First-principles data

compound & symmetry & theory & estimated Stokes shift of Eu²⁺ [eV] & estimated width of Eu²⁺'s emission band at 300 K [meV] \\
\hline
Li2CaO2 & P-3m1 & an estimate of Eu²⁺'s light (r2SCAN+U ΔSCF and a learned potential's force constants) & 0.25 & 217 \\